First-principles data

1. delafossite AgInO2, (10-10) surface, thickness t = 5.8 Å: PW91 (remark: doubtful: it includes the strain energy of another functional's geometry) surface energy per unit area 1.04 J m⁻²
2. GeO4Sn [#65], (010) surface, thickness t = 10.0 Å: PBE surface energy per unit area 1.00 J m⁻²
3. Ge2TeSe [R3m], (11-20) surface, 4.0 Å film: PBEsol surface energy per unit area 0.28 J m⁻²
4. P2SiZn [#156], (11-20) surface, thickness t = 3.7 Å: PBEsol surface energy per unit area 0.54 J m⁻²
5. wurtzite AlN [#186], (11-20) surface, thickness t = 9.4 Å: PET-OMat-S+D3(BJ) (machine-learned potential) surface energy per unit area 2.73 J m⁻²
6. WMo2Ni2 [C2/m], (100) surface, 11.9 Å film: PET-OMat-S (machine-learned potential) surface energy per unit area 2.74 J m⁻²
7. Mg2Zn [#189], (10-10) surface, thickness t = 9.3 Å: PBE surface energy per unit area 0.68 J m⁻²
8. In2NP [#156], (11-20) surface, thickness t = 3.9 Å: WC surface energy per unit area 0.50 J m⁻²
9. AgCu2Sn [#187], (11-20) surface, thickness t = 4.1 Å: r2SCAN surface energy per unit area 0.88 J m⁻²
10. CuPtSn2 [#164], (10-10) surface, thickness t = 3.5 Å: PBE (remark: doubtful: it includes the strain energy of another functional's geometry) surface energy per unit area 0.79 J m⁻²
11. MoN2Ti2V [#44], (100) surface, thickness t = 6.0 Å: PET-OMAD-S (machine-learned potential) surface energy per unit area 2.06 J m⁻²
12. CoPtSi2 [#26], (010) surface, thickness t = 11.8 Å: LDA (remark: doubtful: it includes the strain energy of another functional's geometry) surface energy per unit area 2.63 J m⁻²
13. AlAu4 [#166], (10-11) surface, thickness t = 7.7 Å: PBEsol surface energy per unit area 1.01 J m⁻²
14. Fe2MnNi3 [#47], (110) surface, thickness t = 6.1 Å: PBEsol surface energy per unit area 2.43 J m⁻²
15. C14 Cr2Ta, (10-10) surface, thickness t = 4.2 Å: PBEsol (remark: doubtful) surface energy per unit area 3.61 J m⁻²
16. PdPtSi2 [#26], (010) surface, thickness t = 5.9 Å: MACE-MPA-0 (machine-learned potential) surface energy per unit area 1.70 J m⁻²
17. hcp Cd [#194], (10-11) surface, thickness t = 9.5 Å: LDA (remark: doubtful: it includes the strain energy of another functional's geometry) surface energy per unit area 0.63 J m⁻² [observed: Cd (phase not stated): mean surface energy 0.67 J/m² (573 K)]
18. S4SeZn5 [#44], (100) surface, thickness t = 3.8 Å: PET-MAD-S 1.6 (machine-learned potential) surface energy per unit area 0.43 J m⁻²
19. Ag3Al4 [#12], (100) surface, thickness t = 17.2 Å: WC (remark: doubtful: it includes the strain energy of another functional's geometry) surface energy per unit area 1.15 J m⁻²
20. Al3CuLa [#107], (100) surface, thickness t = 10.6 Å: WC (remark: doubtful: it includes the strain energy of another functional's geometry) surface energy per unit area 1.41 J m⁻²
21. TiNiGe [Pnma], (010) surface, 5.6 Å film: r2SCAN surface energy per unit area 2.37 J m⁻²
22. CdClNZn [#160], (11-20) surface, thickness t = 3.5 Å: PBEsol surface energy per unit area 0.38 J m⁻²
23. C3NbTa2 [#164], (10-10) surface, thickness t = 5.4 Å: SevenNet-0 (machine-learned potential) surface energy per unit area 3.17 J m⁻²
24. Zr2Ag [I4/mmm], (001) surface, 6.1 Å film: PET-MAD-S 1.6 (machine-learned potential) surface energy per unit area 2.55 J m⁻²
25. alpha-GaLiO2, (11-20) surface, thickness t = 4.3 Å: PBE (remark: doubtful: it includes the strain energy of another functional's geometry) surface energy per unit area 1.56 J m⁻²
26. TiO2 [Pnma], (001) surface, 9.0 Å film: PBEsol surface energy per unit area 0.79 J m⁻² [observed: TiO2 (rutile, P42/mnm): mean surface energy 2.2 J/m² (calorimetry)]
27. Cu3In2O6Sc [#12], (010) surface, thickness t = 4.9 Å: PBE+U (remark: doubtful: it includes the strain energy of another functional's geometry) surface energy per unit area 1.04 J m⁻²
28. MnP-type PtGe [Pnma], (100) surface, 11.5 Å film: PET-OMAD-S (machine-learned potential) surface energy per unit area 1.49 J m⁻²
29. Co2NiSi6 [P-3m1], (10-10) surface, 6.5 Å film: PET-OMat-S (machine-learned potential) surface energy per unit area 1.72 J m⁻²
30. Al2GaP3 [#44], (100) surface, thickness t = 5.8 Å: PBEsol surface energy per unit area 1.02 J m⁻²
31. oP10-B4Fe, (010) surface, thickness t = 5.3 Å: PBE (remark: doubtful: it includes the strain energy of another functional's geometry) surface energy per unit area 3.66 J m⁻²
32. AlGaP2 [#156], (11-20) surface, thickness t = 9.6 Å: LDA (remark: doubtful: it includes the strain energy of another functional's geometry) surface energy per unit area 0.94 J m⁻²